Relaxed structures from a DFT study of C on Si's site at the Frank partial of vacancy type in Si (Fd-3m)

They can include metastable forms and reference structures, such as a clean host or a free molecule. Learned potentials proposed many of the starting structures, and made any amorphous part.

The defect in the dipole's cell (CSi615, charge -2), relaxed in r2SCAN:
616
Lattice="21.269 -20.057 -2.2998 19.0102 20.057 1.6686 0 0 15.3992" pbc="T T T"
Si 31.86 -7.024 -0.552
Si 34.033 -6.025 -0.588
Si 34.043 -3.632 -0.612
Si 29.614 -3.123 -0.628
Si 36.277 -2.778 -0.621
Si 23.004 -13.385 -0.358
Si 23.043 -11.031 -0.362
Si 29.722 -10.598 -0.444
Si 25.271 -10.159 -0.389
Si 25.314 -7.797 -0.388
Si 20.756 -7.292 -0.352
Si 27.495 -6.778 -0.421
Si 27.538 -4.392 -0.405
Si 18.595 -1.135 -0.361
Si 18.442 -17.271 -0.34
Si 20.714 -16.522 -0.346
Si 20.748 -14.171 -0.34
Si 16.192 -13.315 -0.305
Si 16.209 -10.954 -0.295
Si 18.493 -10.335 -0.328
Si 18.512 -8.016 -0.333
Si 14.02 -6.884 -0.293
Si 20.749 -4.984 -0.345
Si 14.036 -4.549 -0.327
Si 16.343 -4.169 -0.341
Si 22.955 -4.21 -0.349
Si 22.809 -1.93 -0.252
Si 11.76 -9.723 -0.2
Si 11.73 -7.335 -0.166
Si 7.358 -6.063 -0.085
Si 24.932 -1.109 -0.131
Si 24.897 1.155 -0.064
Si 7.39 -3.645 -0.043
Si 9.658 -2.892 -0.047
Si 2.812 -0.391 0.043
Si 7.302 0.431 0.131
Si 9.54 -0.353 0.245
Si 27.184 1.196 0.335
Si 30.69 0.408 1.042
Si 32.92 -0.416 1.218
Si 30.718 -3.848 1.331
Si 32.901 -2.848 1.312
Si 13.178 -1.366 1.28
Si 39.696 -0.38 1.303
Si 37.449 0.402 1.277
Si 30.644 2.928 1.347
Si 30.716 -6.283 1.376
Si 15.457 -1.133 1.44
Si 32.907 3.667 1.358
Si 32.928 6.08 1.401
Si 26.372 -13.264 1.539
Si 26.41 -10.888 1.528
Si 28.584 -9.879 1.486
Si 28.631 -7.491 1.483
Si 24.167 -7.095 1.541
Si 26.382 -3.717 1.54
Si 15.424 1.133 1.535
Si 28.552 7.343 1.478
Si 28.522 9.73 1.514
Si 21.861 -17.29 1.576
Si 24.118 -16.496 1.57
Si 17.327 -14.115 1.612
Si 24.146 -14.133 1.563
Si 19.606 -13.414 1.589
Si 19.641 -11.072 1.592
Si 21.9 -10.3 1.566
Si 15.111 -10.097 1.638
Si 21.932 -7.96 1.566
Si 15.11 -7.752 1.627
Si 17.402 -7.243 1.594
Si 17.422 -4.944 1.584
Si 24.186 -4.748 1.557
Si 19.642 -4.229 1.58
Si 12.966 -3.656 1.597
Si 19.606 -1.923 1.573
Si 21.748 -1.152 1.637
Si 17.534 1.953 1.611
Si 26.268 6.879 1.609
Si 21.797 10.351 1.65
Si 24.082 10.963 1.615
Si 24.095 13.328 1.624
Si 12.836 -10.654 1.707
Si 21.673 1.147 1.683
Si 17.347 4.233 1.682
Si 23.949 4.172 1.67
Si 12.756 4.436 1.741
Si 26.26 4.541 1.651
Si 19.551 5.005 1.674
Si 19.539 7.312 1.678
Si 14.976 7.821 1.715
Si 21.782 8.032 1.657
Si 15.012 10.181 1.715
Si 17.242 11.048 1.686
Si 17.275 13.4 1.682
Si 19.532 14.184 1.662
Si 19.56 16.534 1.668
Si 21.833 17.282 1.661
Si 8.415 -7.007 1.823
Si 10.659 -6.377 1.784
Si 10.661 -3.957 1.836
Si 26.251 -1.364 1.81
Si 23.812 1.903 1.791
Si 12.786 6.815 1.755
Si 10.555 10.626 1.771
Si 3.975 -3.564 1.91
Si 6.244 -2.813 1.9
Si 3.99 2.789 1.946
Si 10.683 3.148 1.935
Si 6.223 3.65 1.937
Si 6.242 6.044 1.912
Si 8.412 7.055 1.879
Si 6.189 -0.4 2.031
C 27.581 0.122 2.049
Si 3.951 0.397 1.981
Si 10.559 0.679 2.228
Si 29.363 -0.519 2.739
Si 12.601 -0.117 3.148
Si 34.073 0.418 3.139
Si 34.044 -3.63 3.235
Si 29.504 -3.042 3.203
Si 36.278 -2.777 3.226
Si 36.31 -0.385 3.19
Si 31.861 -7.026 3.292
Si 34.034 -6.023 3.26
Si 34.036 2.829 3.27
Si 36.306 3.577 3.26
Si 29.626 3.966 3.315
Si 31.865 7.015 3.342
Si 29.722 -10.596 3.405
Si 27.486 -6.795 3.413
Si 27.512 -4.418 3.426
Si 16.455 -1.897 3.386
Si 29.62 6.383 3.376
Si 18.442 -17.271 3.509
Si 20.714 -16.522 3.503
Si 20.747 -14.172 3.509
Si 23.003 -13.386 3.49
Si 16.187 -13.32 3.544
Si 23.041 -11.033 3.486
Si 18.49 -10.338 3.521
Si 25.268 -10.163 3.456
Si 18.509 -8.019 3.515
Si 25.305 -7.802 3.457
Si 20.752 -7.297 3.494
Si 20.745 -4.99 3.498
Si 14.037 -4.548 3.523
Si 16.344 -4.168 3.509
Si 22.95 -4.219 3.486
Si 18.599 -1.135 3.492
Si 18.54 1.166 3.542
Si 14.215 1.592 3.455
Si 27.339 3.551 3.515
Si 25.181 7.749 3.541
Si 25.176 10.097 3.531
Si 27.447 10.661 3.457
Si 16.206 -10.958 3.554
Si 14.02 -6.883 3.557
Si 22.771 -1.942 3.55
Si 27.126 1.204 3.613
Si 20.684 1.934 3.608
Si 13.957 3.879 3.641
Si 20.648 4.24 3.596
Si 16.15 4.827 3.618
Si 22.869 4.952 3.591
Si 16.144 7.156 3.632
Si 22.888 7.251 3.578
Si 18.375 7.996 3.608
Si 18.395 10.33 3.606
Si 13.871 10.905 3.646
Si 20.652 11.092 3.581
Si 13.904 13.281 3.634
Si 20.68 13.432 3.582
Si 16.131 14.145 3.61
Si 22.959 14.129 3.558
Si 16.154 16.508 3.602
Si 18.411 17.3 3.596
Si 11.76 -9.724 3.65
Si 11.73 -7.336 3.684
Si 24.879 -1.12 3.655
Si 24.83 1.144 3.721
Si 11.649 7.512 3.693
Si 11.694 9.902 3.687
Si 7.359 -6.064 3.765
Si 7.391 -3.646 3.808
Si 9.659 -2.893 3.804
Si 9.553 6.321 3.803
Si 2.813 -0.391 3.893
Si 0.567 0.39 3.867
Si 7.359 2.865 3.866
Si 9.534 3.893 3.853
Si 7.305 0.431 3.982
Si 9.542 -0.354 4.096
Si 30.616 0.38 4.82
Si 32.893 -0.401 4.998
Si 30.701 -3.819 5.129
Si 32.891 -2.832 5.141
Si 13.179 -1.366 5.132
Si 37.451 0.402 5.124
Si 30.708 -6.265 5.199
Si 39.697 -0.38 5.153
Si 30.609 2.903 5.202
Si 32.88 3.656 5.207
Si 28.582 -9.872 5.333
Si 28.628 -7.481 5.326
Si 15.458 -1.134 5.29
Si 32.921 6.073 5.25
Si 28.556 7.34 5.327
Si 21.861 -17.289 5.425
Si 24.118 -16.495 5.42
Si 24.146 -14.131 5.412
Si 19.6 -13.422 5.438
Si 26.371 -13.261 5.388
Si 19.633 -11.082 5.441
Si 26.409 -10.884 5.376
Si 21.889 -10.317 5.416
Si 21.911 -7.984 5.416
Si 17.406 -7.239 5.443
Si 24.14 -7.142 5.392
Si 17.428 -4.94 5.433
Si 24.135 -4.815 5.408
Si 19.651 -4.224 5.428
Si 26.322 -3.868 5.382
Si 12.967 -3.655 5.447
Si 19.627 -1.917 5.421
Si 15.425 1.133 5.386
Si 26.279 6.842 5.439
Si 28.522 9.728 5.363
Si 17.321 -14.121 5.461
Si 15.114 -10.095 5.487
Si 15.114 -7.75 5.476
Si 21.776 -1.153 5.481
Si 21.726 1.147 5.53
Si 17.535 1.953 5.463
Si 17.349 4.233 5.533
Si 23.958 4.18 5.513
Si 26.275 4.488 5.46
Si 19.553 5.004 5.525
Si 19.542 7.311 5.528
Si 21.785 8.03 5.507
Si 21.798 10.349 5.5
Si 17.243 11.047 5.536
Si 24.083 10.962 5.464
Si 24.096 13.327 5.474
Si 17.276 13.399 5.532
Si 19.533 14.183 5.512
Si 19.561 16.533 5.518
Si 21.834 17.281 5.511
Si 12.84 -10.65 5.557
Si 10.66 -6.378 5.634
Si 26.059 -1.586 5.592
Si 23.875 1.911 5.646
Si 12.758 4.434 5.592
Si 12.787 6.814 5.605
Si 14.977 7.82 5.566
Si 15.012 10.18 5.565
Si 10.555 10.624 5.617
Si 8.415 -7.009 5.673
Si 10.662 -3.959 5.686
Si 8.411 7.056 5.729
Si 3.976 -3.566 5.761
Si 6.245 -2.813 5.75
Si 27.673 0.122 5.767
Si 3.952 0.397 5.83
Si 3.991 2.79 5.795
Si 10.683 3.147 5.785
Si 6.222 3.651 5.787
Si 6.241 6.044 5.762
Si 6.189 -0.4 5.88
Si 10.56 0.678 6.08
Si 29.694 -0.659 6.755
Si 36.291 -0.383 7.024
Si 12.605 -0.117 7
Si 34.042 0.414 6.961
Si 31.854 -7.015 7.126
Si 34.03 -6.02 7.103
Si 34.037 -3.627 7.07
Si 29.586 -3.118 7.08
Si 36.273 -2.775 7.068
Si 34.026 2.825 7.113
Si 36.298 3.572 7.107
Si 16.464 -1.895 7.234
Si 29.625 3.976 7.172
Si 29.627 6.39 7.23
Si 31.87 7.02 7.192
Si 23.002 -13.388 7.34
Si 23.04 -11.035 7.337
Si 29.72 -10.594 7.252
Si 25.269 -10.165 7.308
Si 25.308 -7.805 7.309
Si 20.749 -7.298 7.346
Si 27.494 -6.793 7.269
Si 27.523 -4.415 7.284
Si 22.944 -4.218 7.346
Si 18.61 -1.134 7.338
Si 14.22 1.591 7.308
Si 27.447 10.659 7.307
Si 18.438 -17.272 7.356
Si 20.711 -16.523 7.352
Si 20.746 -14.173 7.359
Si 16.188 -13.319 7.395
Si 16.206 -10.957 7.405
Si 18.489 -10.339 7.372
Si 18.507 -8.02 7.366
Si 14.023 -6.882 7.407
Si 20.741 -4.99 7.353
Si 14.041 -4.547 7.373
Si 16.349 -4.166 7.358
Si 22.763 -1.939 7.422
Si 18.557 1.167 7.387
Si 20.706 1.93 7.448
Si 27.326 3.659 7.42
Si 20.656 4.237 7.443
Si 22.877 4.951 7.441
Si 22.893 7.249 7.427
Si 25.189 7.731 7.379
Si 25.179 10.084 7.374
Si 20.654 11.09 7.431
Si 20.681 13.43 7.432
Si 22.96 14.126 7.409
Si 16.154 16.508 7.449
Si 18.411 17.3 7.445
Si 11.763 -9.721 7.501
Si 11.733 -7.334 7.534
Si 24.871 -1.122 7.521
Si 13.96 3.878 7.492
Si 16.153 4.826 7.469
Si 16.146 7.155 7.483
Si 11.648 7.512 7.541
Si 18.378 7.994 7.459
Si 11.694 9.902 7.534
Si 18.396 10.328 7.457
Si 13.87 10.905 7.494
Si 13.904 13.282 7.48
Si 16.131 14.146 7.458
Si 7.359 -6.065 7.615
Si 24.86 1.144 7.593
Si 7.39 -3.647 7.658
Si 9.659 -2.894 7.653
Si 2.813 -0.391 7.743
Si 0.568 0.391 7.716
Si 27.139 1.367 7.683
Si 7.358 2.865 7.715
Si 9.534 3.893 7.702
Si 9.552 6.321 7.652
Si 7.302 0.431 7.831
Si 9.54 -0.354 7.945
Si 30.728 0.373 8.744
Si 32.961 -0.415 8.878
Si 30.74 -3.872 9.007
Si 32.915 -2.847 9
Si 13.188 -1.368 8.981
Si 39.69 -0.379 8.996
Si 37.441 0.401 8.965
Si 30.724 -6.298 9.064
Si 15.468 -1.134 9.142
Si 30.622 2.907 9.055
Si 32.888 3.659 9.057
Si 32.924 6.076 9.101
Si 26.371 -13.264 9.239
Si 26.41 -10.888 9.227
Si 28.584 -9.879 9.186
Si 28.631 -7.491 9.181
Si 24.143 -7.141 9.243
Si 26.33 -3.859 9.237
Si 15.437 1.132 9.235
Si 28.557 7.345 9.18
Si 28.524 9.732 9.215
Si 21.859 -17.29 9.274
Si 24.116 -16.496 9.27
Si 17.324 -14.12 9.311
Si 24.145 -14.133 9.262
Si 19.602 -13.42 9.289
Si 19.634 -11.081 9.291
Si 21.89 -10.316 9.267
Si 15.113 -10.095 9.338
Si 21.913 -7.982 9.266
Si 15.113 -7.75 9.327
Si 17.404 -7.24 9.294
Si 17.427 -4.941 9.285
Si 24.141 -4.812 9.261
Si 19.647 -4.225 9.282
Si 12.969 -3.656 9.297
Si 19.617 -1.918 9.279
Si 21.761 -1.152 9.345
Si 17.551 1.95 9.312
Si 26.271 6.881 9.313
Si 24.088 10.949 9.314
Si 24.098 13.317 9.323
Si 12.839 -10.651 9.408
Si 21.716 1.148 9.389
Si 17.355 4.23 9.383
Si 23.954 4.177 9.37
Si 12.757 4.436 9.44
Si 26.26 4.547 9.355
Si 19.561 4.999 9.375
Si 19.546 7.307 9.378
Si 14.976 7.821 9.414
Si 21.789 8.027 9.358
Si 15.012 10.181 9.413
Si 21.8 10.346 9.35
Si 17.242 11.048 9.385
Si 17.276 13.4 9.38
Si 19.533 14.183 9.361
Si 19.561 16.533 9.366
Si 21.834 17.282 9.36
Si 8.415 -7.007 9.523
Si 10.661 -6.377 9.485
Si 10.663 -3.957 9.536
Si 26.08 -1.574 9.45
Si 23.863 1.906 9.501
Si 12.786 6.816 9.453
Si 10.552 10.632 9.458
Si 3.974 -3.565 9.609
Si 6.244 -2.813 9.599
Si 3.99 2.79 9.645
Si 10.683 3.148 9.634
Si 6.222 3.652 9.636
Si 6.24 6.046 9.611
Si 8.411 7.058 9.577
Si 6.187 -0.4 9.731
Si 27.684 0.142 9.727
Si 3.949 0.398 9.681
Si 10.559 0.679 9.927
Si 29.721 -0.665 10.621
Si 12.603 -0.116 10.843
Si 34.082 0.415 10.831
Si 34.054 -3.635 10.927
Si 29.6 -3.127 10.929
Si 36.284 -2.777 10.922
Si 36.315 -0.385 10.885
Si 31.866 -7.034 10.988
Si 34.036 -6.027 10.957
Si 34.034 2.826 10.965
Si 36.303 3.574 10.958
Si 29.626 3.97 11.026
Si 31.87 7.019 11.043
Si 29.72 -10.595 11.107
Si 27.497 -6.795 11.121
Si 27.53 -4.416 11.136
Si 16.466 -1.896 11.091
Si 14.217 1.592 11.15
Si 29.626 6.387 11.079
Si 18.441 -17.272 11.208
Si 20.713 -16.523 11.202
Si 20.747 -14.173 11.209
Si 23.003 -13.387 11.191
Si 16.189 -13.319 11.245
Si 23.041 -11.035 11.187
Si 18.49 -10.338 11.222
Si 25.271 -10.165 11.159
Si 18.509 -8.019 11.216
Si 25.31 -7.804 11.16
Si 20.751 -7.297 11.197
Si 20.744 -4.989 11.204
Si 14.04 -4.547 11.224
Si 16.348 -4.166 11.21
Si 22.948 -4.217 11.198
Si 18.613 -1.135 11.201
Si 18.561 1.166 11.245
Si 25.179 10.086 11.238
Si 27.447 10.661 11.158
Si 16.206 -10.957 11.254
Si 14.022 -6.883 11.257
Si 22.771 -1.937 11.277
Si 20.711 1.929 11.314
Si 27.327 3.657 11.293
Si 13.959 3.879 11.339
Si 20.658 4.236 11.3
Si 16.152 4.827 11.315
Si 22.88 4.948 11.299
Si 16.145 7.156 11.33
Si 22.893 7.247 11.283
Si 25.188 7.734 11.258
Si 18.377 7.995 11.305
Si 18.395 10.329 11.304
Si 13.868 10.907 11.341
Si 20.653 11.091 11.279
Si 13.901 13.283 11.326
Si 20.679 13.431 11.281
Si 16.129 14.147 11.306
Si 22.959 14.126 11.255
Si 16.151 16.51 11.294
Si 18.409 17.301 11.291
Si 11.761 -9.724 11.351
Si 11.732 -7.335 11.385
Si 24.879 -1.117 11.378
Si 11.647 7.516 11.388
Si 11.691 9.907 11.379
Si 7.359 -6.063 11.464
Si 7.39 -3.645 11.507
Si 9.659 -2.892 11.503
Si 24.853 1.149 11.456
Si 9.551 6.324 11.502
Si 2.806 -0.391 11.592
Si 0.557 0.39 11.567
Si 27.127 1.374 11.638
Si 7.358 2.867 11.565
Si 9.533 3.895 11.552
Si 7.303 0.432 11.681
Si 9.541 -0.353 11.794
Si 30.737 0.377 12.592
Si 32.966 -0.415 12.73
Si 32.922 -2.848 12.849
Si 13.177 -1.365 12.828
Si 37.439 0.401 12.833
Si 30.728 -6.299 12.915
Si 30.753 -3.875 12.855
Si 39.689 -0.379 12.857
Si 30.627 2.905 12.905
Si 32.893 3.659 12.908
Si 28.583 -9.873 13.04
Si 28.63 -7.482 13.037
Si 15.455 -1.133 12.988
Si 32.925 6.075 12.951
Si 28.554 7.342 13.029
Si 21.861 -17.289 13.126
Si 24.117 -16.495 13.12
Si 24.146 -14.132 13.113
Si 19.602 -13.42 13.139
Si 26.372 -13.262 13.09
Si 19.635 -11.08 13.141
Si 26.41 -10.885 13.08
Si 21.892 -10.315 13.117
Si 21.916 -7.981 13.117
Si 17.405 -7.24 13.144
Si 24.146 -7.138 13.093
Si 17.428 -4.94 13.136
Si 24.147 -4.809 13.113
Si 19.651 -4.224 13.133
Si 26.337 -3.859 13.09
Si 12.965 -3.655 13.145
Si 19.636 -1.917 13.137
Si 15.423 1.133 13.081
Si 28.521 9.73 13.064
Si 17.324 -14.119 13.161
Si 15.112 -10.097 13.187
Si 15.113 -7.752 13.177
Si 21.788 -1.153 13.212
Si 17.532 1.953 13.155
Si 17.349 4.233 13.231
Si 23.964 4.176 13.229
Si 19.553 5.004 13.223
Si 26.279 6.846 13.187
Si 19.541 7.312 13.227
Si 21.784 8.03 13.207
Si 21.798 10.349 13.199
Si 17.241 11.048 13.233
Si 24.082 10.964 13.164
Si 24.095 13.328 13.172
Si 17.273 13.401 13.229
Si 19.53 14.184 13.21
Si 19.557 16.534 13.216
Si 21.832 17.281 13.209
Si 12.837 -10.656 13.257
Si 10.66 -6.377 13.334
Si 26.086 -1.576 13.313
Si 21.732 1.147 13.255
Si 12.757 4.437 13.289
Si 26.282 4.491 13.257
Si 12.784 6.818 13.302
Si 14.976 7.821 13.263
Si 15.01 10.182 13.262
Si 10.556 10.619 13.315
Si 8.415 -7.007 13.372
Si 10.661 -3.957 13.385
Si 6.243 -2.812 13.449
Si 23.883 1.907 13.377
Si 8.41 7.057 13.43
Si 3.973 -3.563 13.459
Si 3.949 0.397 13.528
Si 3.989 2.79 13.495
Si 10.682 3.148 13.483
Si 6.221 3.651 13.487
Si 6.24 6.044 13.462
Si 6.187 -0.399 13.579
Si 27.677 0.133 13.686
Si 10.558 0.679 13.778
Si 29.748 -0.66 14.464
Si 36.293 -0.385 14.749
Si 12.601 -0.116 14.696
Si 34.045 0.411 14.704
Si 34.036 2.827 14.816
Si 36.305 3.574 14.808
Si 16.452 -1.898 14.933
Si 29.621 3.961 14.874
Si 29.615 6.38 14.926
Si 31.863 7.011 14.892
Si 14.215 1.593 15.003
Si 27.446 10.662 15.007
Si 18.534 1.166 15.084
Si 20.676 1.935 15.146
Si 20.649 4.241 15.145
Si 22.871 4.952 15.145
Si 22.887 7.25 15.13
Si 25.179 7.753 15.094
Si 25.174 10.1 15.08
Si 20.651 11.093 15.129
Si 20.678 13.432 15.13
Si 22.958 14.129 15.106
Si 18.409 17.3 15.146
Si 27.351 3.525 15.209
Si 13.957 3.88 15.19
Si 16.149 4.828 15.166
Si 16.143 7.157 15.181
Si 11.648 7.513 15.242
Si 18.375 7.996 15.156
Si 11.693 9.903 15.237
Si 18.394 10.33 15.154
Si 13.87 10.905 15.195
Si 13.903 13.281 15.182
Si 16.13 14.146 15.159
Si 16.152 16.509 15.152
Si 0.566 0.39 15.417
Si 7.358 2.865 15.414
Si 9.534 3.893 15.402
Si 9.552 6.321 15.352
